DFT results

1. Nb$_2$Co$_2$SiGe (space group #115): DFT (r2SCAN) G$_H$ 113.8 GPa, isotropic Young's modulus in the Voigt–Reuss–Hill (VRH) scheme 287.5 GPa, NbCoGe–NbCoSi mixing energy (F$\bar{4}$3m endmembers as reference) 0.433 meV/atom, VRH Poisson's ratio 0.264, polycrystalline longitudinal sound velocity 6.865 km/s, transverse sound velocity v$_t$ of the polycrystalline aggregate 3.890 km/s